Calculated properties

According to DLPNO-CCSD(T)/CBS//B3LYP-D4 plus ωB97M-V/SMD solvation, the aqueous SiF$_{3}$-CH$_{2}$SiH$_{3}$ + H$_{3}$O⁺ acid hydrolysis reaction (Si–C cleavage, cluster model of SiC or SiCO) (3 further explicit waters, etchant at 1 mol/L, associative path) (remark: this method missed its lab check; in ωB97M-V/SMD it lies below a neighboring minimum, so is no barrier from that side; the vibrations don't confirm a saddle; probably too high, as the hydronium must stay beside the bond) has a Gibbs free energy change at 25 °C from the separated reactants to transition state 1 (Si-O bond-forming step) of 65.8 kJ mol⁻¹.